DFT results

At the LDA level, a rutile TiO2 supercell of 16 formula units containing 1 titanium vacancy and 4 Sb substituting for Ti (lowest-energy configuration found, zero stress, space group C2/m, axes of the ideal rutile cell with a ≤ b) (remark: not checked against measurements; the rutile cell can't hold a distortion that may lower it) shows a unit-cell edge length a of 4.594 angstrom, a b of 4.599 angstrom, a c of 2.963 angstrom, a unit-cell volume per formula unit (V/Z) of 31.30 Å³ and a greatest deviation of any interaxial angle from 90° of 0.6 degrees.
According to LAK on r²SCAN geometries, a Zn atom (bonded to 4 O; 3.49 Å from the defect) at an O vacancy with one H 3.5 Å away (charge -1; as H on metal; the missing O was bonded to 1 In and 3 Zn; the metals nearest to the vacant site are Zn at 1.5 Å, Zn at 2.0 Å, Zn at 2.1 Å, In at 2.1 Å and In at 3.5 Å) in a-In-Zn-O (cation ratio In:Zn = 1:3) (remark: such values missed their lab check; a learned potential made the glass; it may ionize in a larger cell; metals trap two of the electrons, and in HSE06 such forms are almost never as stable as charge +1) has a ⁶⁷Zn quadrupole coupling constant (C_Q) of 20.7 MHz.
According to r²SCAN on HSE06 geometries, a Si–N defect pair (SiGa–NP) in zinc blende GaP (charge 0, spin 1/2, about Cs symmetry, nucleus: Ga with 4 P at 2.35 to 2.41 Å, 4.07 Å from the atom with the most spin, mean of 2 alike) (remark: probably depends on the cell's size) has a local spin population from Voronoi analysis of 0.026 electrons.
According to harmonic transition-state theory on optB88-vdW//rev-vdW-DF2, CHNH2* → CHNH* + H* on Al/Ru-terminated RuAl(110) (remark: the same calculation in rev-vdW-DF2 missed its lab check on barriers) has a log10(k_f/s⁻¹) at 200 °C of 4.4, a log10(k_f/s⁻¹) at 300 °C of 6.0, a log10(k_f/s⁻¹) at 400 °C of 7.1 and a log10 of the reverse reaction rate per site in s⁻¹ at unit coverages and 300 °C of -0.9.
At the r²SCAN level, a recoiling Mo atom in MoS2 (2H polytype, bonded to 6 S, 150-atom cell at 0 K, at r2SCAN+rVV10's lattice, kicked about 3° off the line of one of its bonds, away from that neighbour, 42° from pointing at a bonded neighbour, 47° from the c axis, on a line that passes 1.3 Å from the S atom 3.8 Å ahead, one trajectory after a recoil of 27.1 eV) (remark: not checked against measurements) shows a trajectory maximum of E_pot − E_pot(perfect crystal) of 20.42 eV.
At the transition-state theory on r²SCAN+rVV10 with PBEsol's prefactor level, a single In adatom at a B step (with a triangular microfacet) of Ru(0001) (remark: this method missed its lab check on barriers; the program warned about an electronic state; the slab's magnetism may be an artefact) shows a hopping rate per path for step descent at 25 °C of 200000 s⁻¹, a hopping rate per path for step descent at 100 °C of 4.5e+06 s⁻¹, a hopping rate per path for step descent at 250 °C of 1.6e+08 s⁻¹ and a hopping rate per path for step descent at 400 °C of 1.1e+09 s⁻¹.
According to HSE06, the Se–vacancy pair (VSi–SeSi) in diamond cubic Si (lowest-energy configuration for each charge state) (remark: the spin is unsure) has a lowest principal value of the force dipole tensor at defect charge q = 0 (positive when it dilates the crystal) of -9.4 eV, a P_2 (q = 0), elastic dipole tensor eigenvalue with P_1 ≤ P_2 ≤ P_3 (positive for expansion) of -9.4 eV and a highest principal component of the elastic dipole tensor, P_max (charge state 0, positive for expansion of the host) of 0.2 eV.
According to TASK, V_Si near the interface of HfO2-capped SiO2 on Si0.75Ge0.25(001) strained to Si (7.3 Å into the Si0.75Ge0.25 from interface 1, the upper (001) face of Si0.75Ge0.25 against SiO2, site bonded to 2 Ge + 2 Si) (remark: one site in one model; shallow levels aren't counted) has a stable charge state at the VBM of Si0.75Ge0.25 of 0.00 e and a most stable defect charge when the Fermi energy is at the bottom of the Si0.75Ge0.25 conduction band of -2 e.
At the HISS + one-dimensional multiphonon theory with HSE06 coupling level, a vacancy–Mg defect pair (VSi–MgSi) in 4H-SiC in #186 (Si(k) and Si(k) sites, total magnetization 1 μ_B (q = -1) and 2 μ_B (q = -2), metastable structure at q = -2) (remark: the same atoms are lower as another defect; may be a broken-symmetry spin state; the spin is unsure; the pair isn't bound at some charges; from an extrapolated curve; other routes probably dominate; such values missed their lab check badly, and real capture can be far faster) shows a direct multiphonon hole capture cross-section at 300 K, charge state -2 of 5.9e-19 cm².
At the PBEsol (partly with r²SCAN force constants) + T-matrix and Boltzmann transport level, a Ba-for-Ga substitution (BaGa) in beta-Ga2O3 in #12 (tetrahedrally coordinated Ga site, charge state -1, free-carrier scattering neglected, defect concentration 1 × 10²⁰ cm⁻³, directionally averaged) (remark: the same calculation in r2SCAN missed its lab check on dopants that give free carriers; the defect's scattering is probably a little low) shows a lattice thermal conductivity (LTC) at T = 200 K of 13.8 W/mK, a lattice thermal conductivity (LTC) at T = 400 K of 8.09 W/mK and a lattice thermal conductivity (LTC) at T = 600 K of 5.87 W/mK.
According to HSE06, a Ni-for-Mg substitution (NiMg) in ordered Mg0.125Zn0.875Se in #216 (ordered alloy) (remark: this method missed its lab check) has a maximum stable charge state of 0.00 e and a lowest stable charge state of -1 e.
At the transition-state theory with Eckart tunneling on ωB97M-V//ωB97X-D3(BJ) level, SiH(CH3)3 + SiCl2 → CH3Si(CH3)2SiHCl2 (insertion, gas phase) (remark: this method missed its lab check on rates; may be far slower at low pressure) shows a log10(k_∞/cm³ molecule⁻¹ s⁻¹) at 100 °C of -22.7, a log10(k_∞/cm³ molecule⁻¹ s⁻¹) at 200 °C of -21.0, a log10(k_∞/cm³ molecule⁻¹ s⁻¹) at 300 °C of -19.9 and a log10(k_∞/cm³ molecule⁻¹ s⁻¹) at 400 °C of -19.0.
According to r²SCAN with spin–orbit coupling + Boltzmann transport, Sn4Ni3 in #12 (remark: the same calculation in r2SCAN missed its lab check) has a mean free path λ = ρλ/ρ_ph at 295 K, xx component along a of 10.1 nm, an effective electron mean free path at 295 K, ρλ divided by phonon-limited ρ, along b (yy) of 11.0 nm, a zz electron mean free path at 295 K, as ρλ over the phonon-limited resistivity of 10.2 nm, a current-weighted mean free path λ_xx at 295 K (along a) of 11.3 nm, a current-weighted electron mean free path at 295 K, yy, along b of 12.2 nm and a current-weighted electron mean free path at 295 K, zz of 11.1 nm.
According to r²SCAN ΔSCF, an In atom (with a share of the trapped electrons; neighbours O at 2.13, 2.23, 2.25 and 2.27 Å; nearest metal Zn at 2.78 Å; 1.54 Å from the defect) at an O vacancy with one H 2.2 Å away (charge -1; as H on metal; the missing O was bonded to 2 In and 2 Ga; the metals nearest to the vacant site are In at 1.5 Å, Zn at 1.7 Å, In at 2.3 Å, Ga at 2.8 Å and Ga at 3.7 Å) in non-crystalline In–Ga–Zn oxide with [In]:[Ga]:[Zn] = 4:2:3 (remark: not checked against measurements; a learned potential made the glass; metals trap two of the electrons, and in HSE06 such forms are almost never as stable as charge +1; without the cell's charged background, about 0.2 eV higher per unit of positive charge) has a ΔBE(In 3d) relative to the In mean in the defect-free film of 0.06 eV.
According to DD-r²SCAN, a N-for-O substitution (NO) in rhombohedral perovskite AlLaO3 (total magnetic moment 0 μB for q = +3 and 1 μB for q = +2, metastable configuration at q = +3) (remark: a lower electronic state was found; one charge is never the lowest (negative U); one vibration describes it poorly; such barriers missed their lab check, and real ones can be far lower) has a classical h⁺ capture barrier (CCD curve crossing, q_initial = +2) of 0.22 eV.
According to LAK ΔSCF on r²SCAN geometries, an In atom (with a share of the trapped electrons; neighbours O at 2.13, 2.19, 2.21 and 2.24 Å; nearest metal In at 2.80 Å; 3.03 Å from the defect) at interstitial H (charge -1; as a hydroxyl; nearest metals Zn at 2.3 Å, In at 2.4 Å, In at 2.5 Å, In at 3.0 Å and In at 3.2 Å) in amorphous In-Ga-Zn oxide (In:Ga:Zn = 3:1:1) (remark: not checked against measurements; a learned potential made the glass; it may ionize in a larger cell; metals trap two of the electrons, and in HSE06 such forms are almost never as stable as charge +1; without the cell's charged background, about 0.2 eV higher per unit of positive charge) has a ΔBE(In 3d) relative to the In mean in the defect-free film of -0.10 eV.